SnS, doped with 10^18.3 cm⁻³ Na, grown at 400 °C with anion share 1 and 10^−2.5 bar of hydrogen, annealed at 275 °C by VASP (PBEsol) (remark: hydrogen from H2 or its compound with the anion, whichever gives it the lower chemical potential; in holes, at the solubility limit) → common logarithm of the doping limit per cubic centimetre 20.31